GGA-PBEsol run on Al4CuRu (No. 97), C_i^{0}, 24-site supercell finished: maximum host-atom displacement = 0.263 angstrom
r²SCAN run on Al3N2P (P3m1), neutral Al vacancy (site 6 of 6), 36-atom cell finished: maximum host-atom displacement = 0.456 angstrom